DFT results

- Al2NiSc (Cmcm): TASK (remark: not checked against measurements) Sharvin conductance per unit area through the (001) plane 0.342 ×10¹⁵ S/m², Sharvin conductance per unit area through the (100) plane 0.554 ×10¹⁵ S/m², Sharvin conductance per unit area through the (010) plane 0.398 ×10¹⁵ S/m², Sharvin conductance per unit area through the (110) plane 0.557 ×10¹⁵ S/m², Sharvin conductance per unit area through the (101) plane 0.506 ×10¹⁵ S/m², Sharvin conductance per unit area through the (011) plane 0.397 ×10¹⁵ S/m²
- reaction Mo3Si(s) + MoO2Cl2(g) → MoCl2(s) + SiO2(s) + 3 Mo(s): optB88-vdW//rev-vdW-DF2 (remark: this method missed its lab check, putting depositions too far uphill) ΔE_rxn (electronic) -4.03 eV, Δ_rG at 200 °C, p_i = 1 bar for every gas -2.81 eV, Δ_rG at 300 °C, p_i = 1 bar for every gas -2.58 eV, Δ_rG at 400 °C, p_i = 1 bar for every gas -2.35 eV
- clean TiN (100) facet, reaction Mo(C6H6)2 → C12H11Mo* + H* (by C-H scission, on the surface's metal atoms) at a full inhibitor layer of bis(dimethylamino)dimethylsilane (bound by SiMe2(NMe2)2 → SiC4H12N* + C2H6N*; 1.1 per nm²), at a gas pressure of 10 Pa, in a 1.78 nm² simulation cell: transition-state theory on r2SCAN+rVV10 (remark: not checked against measurements; from a constrained structure, not a true saddle; its electronic state is in doubt; with estimated vibrations) Arrhenius activation energy of the reaction from the adsorbed state at 250 °C 1.81 eV, log10 of the frequency factor for reaction of the adsorbed molecule in s⁻¹ at 250 °C 12.7, common logarithm of the forward reaction rate coefficient (per second, from the adsorbed state) at 250 °C -4.7
- PtPb (P63/mmc): r2SCAN + Boltzmann transport with electron-phonon scattering (remark: this method missed its lab check) ρ_a(295 K), phonon-limited 13.6 uOhm cm, electron-phonon resistivity at 295 K along [001] 28.2 uOhm cm, 295 K lattice-scattering resistivity ρ_ph (harmonic mean over the three principal axes) 16.4 uOhm cm, electron mean free path λ at 295 K, from the ρλ product and the phonon-limited resistivity 6.12 nm
- substitutional N at the O site in a-InGaZnO with In:Ga:Zn = 4:1:1, charge q = -1, nitride species, bond distances in Å: N-Zn 1.99, N-In 2.14, N-In 2.15, N-In 2.24: r²SCAN (remark: a learned potential made the glass) highest harmonic frequency from a partial Hessian of the defect atoms only 609 1/cm, q_Bader of that N -1.54 e
- the reaction CH3CH2CH2* → CH3CHCH2* + H* on Ru(10-11): harmonic transition-state theory on r2SCAN+rVV10//rev-vdW-DF2 (remark: the same calculation in rev-vdW-DF2 missed its lab check on barriers) lg(k_fwd/s⁻¹) at 200 °C 11.9, lg(k_fwd/s⁻¹) at 300 °C 12.1, lg(k_fwd/s⁻¹) at 400 °C 12.2, log10 of the reverse rate constant in s⁻¹ at 300 °C, per site at unit coverages 6.4
- gaseous MnMe(CO)3, name: tricarbonyl(methyl)manganese: ωB97M-V//ωB97X-D3(BJ) (remark: a ground state's spin is unsure) electronic energy difference (triplet minus singlet) 0.06 eV, electronic energy of the S = 2 state with respect to the S = 0 state 0.23 eV
- SiO2(101) (α-cristobalite) with a surface hydroxyl density of 4.9 nm⁻² in the form of single silanols, etch step (*CH2)2(*O)SiF + H(g) → (*CH2)(*O)SiHF + *CH2• (H• breaking the Si-C back bond, from the Si side; CH2 in place of two of the site's O neighbours), 1.63 nm² slab cell: transition-state theory on RPBE//r2SCAN+rVV10 (remark: r2SCAN+rVV10 missed its lab check on barriers; semilocal DFT tends to lower or remove radicals' barriers) log10 of the rate in s⁻¹ at which a free site reacts over the barrier with the gas at 1 Torr, 25 °C -9.2, log10 of the rate in s⁻¹ at which a free site reacts over the barrier with the gas at 1 Torr, 250 °C -3.3, log10 of the rate in s⁻¹ at which a free site reacts over the barrier with the gas at 1 Torr, 600 °C -0.2
- gas-phase ion-pair dissociation e⁻ + SiFBrI2 → SiFI2⁺ + Br⁻ + e⁻: r2SCAN-D4//ωB97X-D3(BJ) (remark: not checked against measurements) 0 K thermochemical threshold energy 8.04 eV
- MgAl2O4 spinel (Fd-3m), Cr on Mg's site: HSE06 r_min(Cr–O), charge state q = 0 1.98 angstrom, displacement of Cr from the lattice site in charge state 0 0.01 angstrom, r_min(Cr–O), charge state q = -1 2.06 angstrom, displacement of Cr from the lattice site in charge state -1 0.02 angstrom
- CH2COH* → CH2CO* + H* on Ir(111): r2SCAN+rVV10//rev-vdW-DF2 (remark: the same calculation in rev-vdW-DF2 missed its lab check) activation energy from the adsorbed reactant 0.66 eV
- gas-phase reaction SiH3OCH(CH3)2 → CH3CHCH2 + SiH3OH: CCSD(T)//PBE0-D3(BJ) (remark: the same calculation in ωB97M-V missed its lab check on main-group barriers) enthalpy of activation at 298 K for a single step 255.5 kJ/mol
- hydrolysis of the Si–C bond in SiF3-CH2SiH3 (a cluster model of SiC or SiCO) by water in aqueous solution, associative mechanism in pure water, 3 extra explicit H2O, alternative to the lowest-energy path found: ωB97M-V/SMD//B3LYP-D4 (remark: this method missed its lab check) activation free energy at 25 °C (largest rise from the reactants or any earlier minimum) 151.0 kJ/mol
- the second transition state in the aqueous oxidation of the Ge-Si bond of Ge(GeH3)(SiH3)(OH)-SiH3 (a cluster model of SiGe) by HO2⁻, 3 further explicit waters, etchant at 1 mol/L, multistep oxidation; at this point: Ge-Si breaks: ωB97M-V/SMD//B3LYP-D4 Wiberg index of the scissile Ge–Si bond to the leaving group 0.25, central Ge atomic charge (IAO) 0.10 e, charge of the departing Si atom in the intrinsic atomic orbital basis 0.91 e
- Si(111) with one H on each top Si atom, etch step (*Si)SiI3 + H(g) → *Si• + SiHI3(g) (H• breaking the last Si-Si back bond), 1.15 nm² slab cell: rev-vdW-DF2//r2SCAN+rVV10 (remark: r2SCAN+rVV10 missed its lab check on barriers; no saddle was found; semilocal DFT tends to lower or remove radicals' barriers; the barrier from the intact adsorbed state is unknown) overall energy barrier, desorption included (largest energy rise from any state to any later state) 0.45 eV
- amorphous In-Ga-O with In:Ga = 2:1, Ga atom (bonded to 4 O; to 5 O without the defect; 2.49 Å from the defect) at an O vacancy (charge 0; the missing O was bonded to 1 In and 2 Ga; nearest metals In at 1.7 Å, Ga at 1.8 Å, Ga at 2.5 Å, Ga at 3.3 Å and In at 3.4 Å): LAK on r2SCAN geometries (remark: such values missed their lab check; a learned potential made the glass; includes a lasting rearrangement of the glass) ⁷¹Ga QCC (C_Q) 21.4 MHz
- the reaction AlH(CH3)Cl* → Al(CH3)Cl* + H* on Al/Ir-terminated IrAl(110): harmonic transition-state theory on rev-vdW-DF2 (remark: this method missed its lab check on barriers; a bond is so stretched that an adsorbate may be little more than its pieces; no saddle was found on the path) lg(k_fwd/s⁻¹) at 200 °C 11.5, lg(k_fwd/s⁻¹) at 300 °C 11.9, lg(k_fwd/s⁻¹) at 400 °C 12.2
- amorphous In-Ga-Zn-O (In:Ga:Zn = 4:2:3), O atom (bonded to 1 In, 1 Ga and 1 Zn; 2.82 Å from the defect) at an O vacancy holding two H (charge +2; as one H on metal and a hydroxyl; the missing O was bonded to 1 In, 1 Ga and 2 Zn; nearest metals Ga at 1.8 Å, Zn at 2.1 Å, In at 2.5 Å, Zn at 2.9 Å and Zn at 3.5 Å): HSE06 on r2SCAN geometries (remark: such values missed their lab check; a learned potential made the glass) ¹⁷O quadrupolar coupling constant C_Q 5.26 MHz
- amorphous In-Ga-O with In:Ga = 1:5, O atom (neighbours Ga at 1.83 Å (which has 4 O), Ga at 1.90 Å (5 O), Ga at 1.98 Å (6 O); 2.98 Å from the defect) at an O vacancy holding two H (charge +1; as H2; the missing O was bonded to 3 Ga; nearest metals Ga at 2.2 Å, Ga at 2.2 Å, Ga at 2.5 Å, In at 3.5 Å and Ga at 3.7 Å): HSE06 on r2SCAN geometries (remark: not checked against measurements; a learned potential made the glass; it may ionize in a larger cell; this form is never the stable one in HSE06) contact hyperfine parameter for O-17 -49.8 MHz, smallest-magnitude principal component of the oxygen-17 hyperfine interaction -43.9 MHz, intermediate-magnitude principal component of the oxygen-17 hyperfine interaction -44.1 MHz, principal value of A(¹⁷O) with the largest magnitude -61.5 MHz
- (101)/[010] symmetric tilt GB of rutile SnO2: HSE06 (remark: from thin grains and few k-points, so it can be tenths of an eV off) computed band gap E_g 2.95 eV, E_HOMO − E_VBM,bulk -0.07 eV, lowest unoccupied state energy referenced to the bulk conduction-band minimum -0.04 eV
- ZrRuSi (P-62m), r2SCAN-optimized geometry: r2SCAN + spin-orbit coupling + Boltzmann transport with a constant mean free path (remark: not checked against measurements) transverse Lorentz-force magnetoresistance Δρ/ρ (mean over three axes, B × MFP = 100 T nm) 1.7 %, transverse Lorentz-force magnetoresistance Δρ/ρ (mean over three axes, B × MFP = 1000 T nm) 56 %, three-axis-averaged longitudinal orbital magnetoresistance at Bλ = 100 T·nm 0.60 %, three-axis-averaged longitudinal orbital magnetoresistance at Bλ = 1000 T·nm 13 %
- Al(CH3)Cl2 adsorbed on the Cu(111) surface: rev-vdW-DF2 (remark: this method missed its lab check on binding energies) harmonic Gibbs free energy of adsorption at 10 Pa and 200 °C 0.07 eV, harmonic Gibbs free energy of adsorption at 10 Pa and 300 °C 0.32 eV, harmonic Gibbs free energy of adsorption at 10 Pa and 400 °C 0.57 eV
- splitting of Si(CH3)2(OH)–OSi(OH)3 (a cluster mimicking low-k organosilica) at the Si–O bond by OH⁻ under aqueous conditions, explicit solvation by 3 further H2O, 1 mol dm⁻³ etchant, by an associative mechanism: ωB97M-V/C-PCM//B3LYP-D4 (remark: this method missed its lab check; the change with temperature is unreliable) common logarithm of the transition-state theory (TST) rate per bond per second in 1 molar etchant at 80 °C 0.4
- the reaction CO* → C* + O* on Si-terminated Mo3Si(110): harmonic transition-state theory on r2SCAN+rVV10//rev-vdW-DF2 (remark: the same calculation in rev-vdW-DF2 missed its lab check on barriers; a much lower path may exist) lg(k_fwd/s⁻¹) at 200 °C -9.7, lg(k_fwd/s⁻¹) at 300 °C -5.9, lg(k_fwd/s⁻¹) at 400 °C -3.3, log10 of the reverse rate constant in s⁻¹ at 300 °C, per site at unit coverages 1.1, log10 of the reactive sticking probability at 300 °C -7.1